Calculated properties

Calculations on InGaZnO4 [#160] (+1.5% shear strain between [11-20] and [1-100]) with vdW-DF-C09 yield an effective mass of electrons of 0.19 m0. In experiments on unstrained InGaZnO4 (amorphous), the electron mass is 0.34 m_e.

With HSE06+D3(BJ), we obtain for Br [#57] (remark: doubtful) an effective mass of electrons of 1.39 m0.

Calculations on ordered Sn0.25Si0.75O2 [#5] with r2SCAN yield an effective mass of electrons of 0.76 m0.

Calculations on Rb4ZnCdPbSn [Cm] with PBEsol (remark: doubtful: the gap is so narrow that the bands may be inverted) yield an effective mass of electrons of 0.35 m0.

Calculations on BeSc2SiN4 [#121] with mBJ yield an effective mass of electrons of 0.63 m0.

Calculations on As2SSe2 [#12] (at 0.5 GPa) with MN12-SX yield an effective mass of electrons of 0.19 m0.

With r²SCAN+D3(BJ), we obtain for GeSeTe [#1] an effective mass of electrons of 0.41 m0.

Calculations on fcc Ar [#225] with HSE06+D3 yield an effective mass of electrons of 0.61 m0. Experiment gives Ar (Fm-3m) an electron mass of 0.5 m_e (solid, from Wannier series of Xe impurity, impurity exciton spectra).

Calculations on alpha-O with HSE06+D3 yield an effective mass of electrons of 2.17 m0.

Calculations on Cs2PbBr4 [#12] with PBEsol (remark: doubtful) yield an effective mass of electrons of 0.63 m0.

With PBEsol, we obtain for Li2ThAs2 [#164] an effective mass of electrons of 0.51 m0.

Calculations on C4H20Cl6Ir2O6 [#2] (+1.6% biaxial strain in the (001) plane) with rev-vdW-DF2 (remark: doubtful) yield an effective mass of electrons of 3.79 m0.

Calculations on LiAgWO4 [#82] with PBEsol yield an effective mass of electrons of 0.69 m0.

With HSE06, we obtain for Rb2CsRhF6 [Fm-3m] (remark: doubtful) an effective mass of electrons of 1.57 m0.

Calculations on C8H5ClN4 [P-1] (at 3 GPa) with r²SCAN+D3(BJ) yield an effective mass of electrons of 1.29 m0.

Calculations on Zn2Si2P3Sb [#5] with PBEsol yield an effective mass of electrons of 0.26 m0.

Calculations on SrAlGeH [P3m1] with rev-vdW-DF2 yield an effective mass of electrons of 0.22 m0.

With GFN1-xTB (tight binding), we obtain for ZrS3 [#63] (+1% uniaxial strain along [001]) (remark: doubtful: it relaxed to a cell whose proportions differ from the given one's by over 8%) an effective mass of electrons of 0.58 m0.

Calculations on MgAlGaHfO6 [#146] with HSE06 yield an effective mass of electrons of 0.40 m0.

Calculations on LiNbN2 [#166] with PBEsol yield an effective mass of electrons of 0.65 m0.

Calculations on SnMgSe2 [#26] (on the lattice of PbMgSe2) with r2SCAN (remark: doubtful) yield an effective mass of electrons of 0.52 m0.

Calculations on Ho2CN2O2 [#164] (at 5 GPa) with HSE06 yield an effective mass of electrons of 0.68 m0.

With PBEsol, we obtain for SnZnSSe [#186] an effective mass of electrons of 0.70 m0.

Calculations on CdBe3S3Se [#38] with r2SCAN yield an effective mass of electrons of 0.39 m0.